Calculated properties

## In₂ZrC (P6₃/mmc, hexagonal)
HSE06 results
enthalpy of formation: 0.7 eV per atom

## C54H58Ge2 (P-1)
LDA results
remark: doubtful: it includes the strain energy of another functional's geometry
enthalpy of formation: -0.1 eV per atom

## Zn₂Sc₂S₂Se₃ (P3̄m1, trigonal)
rev-vdW-DF2 results
enthalpy of formation: -1.0 eV per atom

## Os₅Ir (Amm2, orthorhombic)
HSE06 results
remark: doubtful: it includes the strain energy of another functional's geometry
enthalpy of formation: 0.0 eV per atom

## Au₂CdSiSeTe₃ (P1, triclinic)
vdW-DF-cx results
remark: doubtful: it includes the strain energy of another functional's geometry
enthalpy of formation: 0.1 eV per atom

## WCd₆ (Fm3̄m, cubic)
PET-OMAD-S (machine-learned potential) results
enthalpy of formation: 0.3 eV per atom

## VCu3 (Pm-3m)
RPA@PBEsol results
remark: doubtful: it includes the strain energy of another functional's geometry
enthalpy of formation: 0.2 eV per atom

## Ti₂MnFePd₂Al₂ (P4̄m2, tetragonal)
PBEsol results
enthalpy of formation: -0.6 eV per atom

## CuSiBiS (R3m, rhombohedral)
PBEsol results
enthalpy of formation: -0.1 eV per atom

## Ba₆AlBiSb (P6̄, hexagonal)
SevenNet-0 (machine-learned potential) results
remark: doubtful: it relaxed to a cell whose proportions differ from the given one's by over 8%
enthalpy of formation: -0.7 eV per atom

## KNaLiAu3P2 (R3m)
PBEsol results
enthalpy of formation: -0.4 eV per atom

## Cd₃P₂O₈ (P1̄, triclinic)
PBEsol results
enthalpy of formation: -1.9 eV per atom

## BaSiOSe2 (P212121)
PBEsol results
enthalpy of formation: -1.9 eV per atom

## CsGeSbI6 (P-31c)
r2SCAN results
enthalpy of formation: -0.8 eV per atom

## La₄GeAsSe₂ (Imma, orthorhombic), Imma ordering, 62% unlike pairs
PBEsol results
enthalpy of formation: -1.6 eV per atom

## CoPdSe₃ (R3c, rhombohedral)
r2SCAN results
enthalpy of formation: -0.3 eV per atom

## ScAl₂CNO (R3̄m, rhombohedral)
PBEsol results
enthalpy of formation: -1.7 eV per atom

## RbKC2 (P-1)
PBEsol results
enthalpy of formation: 0.4 eV per atom

## Zn₃Al₃Si₂TaO₁₄ (P321, trigonal)
PBEsol results
enthalpy of formation: -2.5 eV per atom

## ordered Cs₁.₅K₁.₅H₂F (C2, monoclinic)
PBEsol results
enthalpy of formation: -1.0 eV per atom

## Ga₃BP₄ (Amm2, orthorhombic)
MACE-MPA-0 (machine-learned potential) results
enthalpy of formation: -0.2 eV per atom

## Ag2PdSe2 (Immm)
PET-OMAD-S (machine-learned potential) results
enthalpy of formation: -0.1 eV per atom

## La3Ni2O6 (I4/mmm)
HSE06 results
enthalpy of formation: -2.7 eV per atom

## RuCo₄ (I4/m, tetragonal)
LDA results
remark: doubtful: it includes the strain energy of another functional's geometry
enthalpy of formation: 0.1 eV per atom

## Zr₈In₄GaSn₃ (I4/mmm, tetragonal)
r2SCAN results
enthalpy of formation: -0.5 eV per atom

## BaZnSb₂ (P4/nmm, tetragonal)
HSE06 results
remark: doubtful: it includes the strain energy of another functional's geometry
enthalpy of formation: -0.7 eV per atom

## B₂Al₅As₄Sb₃ (R3m, rhombohedral)
r2SCAN results
enthalpy of formation: -0.1 eV per atom

## LiInC (P6₃/mmc, hexagonal)
PET-OMAD-S (machine-learned potential) results
enthalpy of formation: 0.7 eV per atom

## Ag₂HgGeS₄ (I4̄2m, tetragonal)
WC results
remark: doubtful: it includes the strain energy of another functional's geometry
enthalpy of formation: -0.2 eV per atom

## In₄Hf₂SnO₁₂ (P1, triclinic)
PBEsol results
enthalpy of formation: -2.3 eV per atom

## Fe₂Pt₂CuNi₂ (C2/m, monoclinic)
r2SCAN results
remark: doubtful: it includes the strain energy of another functional's geometry
enthalpy of formation: -0.2 eV per atom

## CoRu₈ (I4/mmm, tetragonal)
MACE-MPA-0 (machine-learned potential) results
enthalpy of formation: 0.1 eV per atom